First-principles data

With scalar-relativistic r²SCAN, we obtain for a two-atom system of uncharged Al and Re in free space (lowest electronic state found, unrestricted calculation) a spin-squared expectation value ⟨S²⟩ at 0.6 Å of 0.00, a spin-squared expectation value ⟨S²⟩ at 0.7 Å of 0.37, a spin-squared expectation value ⟨S²⟩ at 0.8 Å of 0.22, a spin-squared expectation value ⟨S²⟩ at 0.9 Å of 0.00, a spin-squared expectation value ⟨S²⟩ at 1 Å of 0.00 and a spin-squared expectation value ⟨S²⟩ at 1.1 Å of 0.00. With r2SCAN meta-GGA, we obtain for a C–F defect pair (C(Al)–F(O)) in alpha-Al₂O₃ (R-3c, no. 167) (energetically preferred configuration in each charge state) (remark: not checked against measurements) a donor level (1+/0) above E_v of 3.95 eV, a pressure coefficient of ε(+1/0) − E_V of 6 meV/GPa and a pressure coefficient of E_C − ε(+1/0) of 44 meV/GPa. With LAK on r²SCAN geometries, we obtain for an O atom (bonded to 1 Ga and 2 Zn; 2.84 Å from the defect) at an O vacancy holding two H (charge +2; as one H on metal and a hydroxyl; the missing O was bonded to 3 In and 1 Ga; nearest metals In at 2.1 Å, In at 2.2 Å, Ga at 2.3 Å, In at 2.4 Å and Ga at 3.4 Å) in InGaZnO₄ in the amorphous state (remark: such values missed their lab check; a learned potential made the glass) a ¹⁷O NMR quadrupolar coupling parameter C_Q of 4.75 MHz. Calculations on an O atom (bonded to 2 In and 2 Zn; 2.51 Å from the defect) at an O vacancy holding one H (charge -1; as H on metal; the missing O was bonded to 3 In and 1 Zn; nearest metals Zn at 1.7 Å, In at 2.1 Å, In at 2.4 Å, In at 2.5 Å and In at 3.5 Å) in amorphous multicomponent oxide with In, Ga and Zn cations in a mole ratio of 3:1:2 with r2SCAN meta-GGA (remark: not checked against measurements; a learned potential made the glass; it may ionize in a larger cell; metals trap two of the electrons, and in HSE06 such forms are almost never as stable as charge +1; without the cell's charged background, about 0.2 eV higher per unit of positive charge; with the core hole its sign may differ) yield an initial-state O 1s core-level shift (CLS) from the mean O binding energy in the defect-free film of -0.42 eV and an O 1s binding energy shift in the initial-state approximation, relative to the same atom without the defect of -0.20 eV. With LC-ωPBE-D3(BJ)/SMD//B3LYP-D4 with no outer waters and a literature proton hydration energy, we obtain for the proton dissociation step [Co(C₂H₃N₃)(H₂O)₅]^2+ <=> [Co(C₂H₂N₃)(H₂O)₅]^+ + H^+ in water (ligand, in any protonation state: 1,2,4-triazole) (remark: the same calculation in ωB97M-V/SMD missed its lab check; the method's mean absolute error on like measurements is 4.1 log units) a −log K_a at 25 °C of 9.4. Calculations on gas-phase dissociative attachment (e + CoCl(CO) → CO + CoCl⁻) with PBE0-D3(BJ)//ωB97X-D3(BJ) (remark: not checked against measurements) yield an E_th (thermochemical, 0 K) of 0.49 eV. With HSE06 ΔSCF on r²SCAN geometries, we obtain for an O atom (neighbours Ga at 1.84 Å (which has 4 O), Zn at 1.92 Å (4 O), Zn at 2.10 Å (4 O), Zn at 2.21 Å (4 O); 2.52 Å from the defect) at interstitial H (charge -1; as H on metal; nearest metals Zn at 1.7 Å, Zn at 1.8 Å, Ga at 2.5 Å, Zn at 3.1 Å and Ga at 3.3 Å) in amorphous Ga-Zn mixed oxide with a molar Ga-to-Zn ratio of 1:1 (remark: not checked against measurements; a learned potential made the glass; usually not the lowest form at this charge; without the cell's charged background, about 0.2 eV higher per unit of positive charge) an O 1s core-level binding energy shift relative to the O average in the defect-free film of -0.56 eV. With RPBE on r²SCAN+rVV10 geometries, we obtain for a short-circuited Ta(110)/ZrO₂(001)/Ta(110) capacitor with a polar Pca2_1 film (8-cation-layer film, bcc-Ta strained to the film lattice, abrupt monodomain model, polarization referenced to the cubic fluorite phase) (remark: the same calculation in HSE06 missed its lab check) a φ_Bn at the interface where P points from the electrode into the film of 0.90 eV, a conduction-band offset from the electrode Fermi level (P toward the interface) of 1.10 eV, a hole barrier height for polarization directed away from the interface of 3.07 eV and a Φ_p (P pointing toward the interface) of 2.88 eV.